Simulation summary

1. monoclinic ordered Ta0.25Nb0.75VO5 (space group Pm): r2SCAN average electron effective mass 0.80 mₑ
2. monoclinic Y2NiB4O10 (space group P2_1/c): r2SCAN+U V_zz(Y) 8.02 ×10²¹ V/m², yttrium electric field gradient (EFG) asymmetry parameter 0.25, V_zz(Ni) -6.12 ×10²¹ V/m², nickel electric field gradient (EFG) asymmetry parameter 0.78, magnitude of C_Q(Ni) 24.0 MHz, position of the highest-frequency peak in the nickel NQR spectrum 13.2 MHz